formula, system, theory, remark, net growth per cycle (GPC) of Al at 300 °C [atoms/nm²], net growth per cycle (GPC) of Ti at 300 °C [atoms/nm²]
"thermal ALD of TiAl on Al-terminated γ-TiAl(110) from Ti(CH3CH(CH3)O)4, then Al(CH3CH(CH2)CH3)3", "doses: 10 Pa for 2 s then 100 Pa for 10 s, with 5 s purges", a mean-field microkinetic model on rev-vdW-DF2 (worse than guessing on published processes), "this model missed its lab check; the model has no sink for the precursor's carbon, so any that stays limits growth; saturation is unsure, as dense layers rebuild the surface; no growth of TiAl, with solid TiC favoured; that may be false, as this functional puts deposition too far uphill; the co-reactant alone keeps depositing its own metal", 0.00, 0.00